Simulation summary

Hf5N4 in I4/m, (100)-oriented surface, 10.6 Å slab / r2SCAN+D3(BJ) (remark: doubtful: it includes the strain energy of another functional's geometry) / surface formation energy: 2.6 J m-2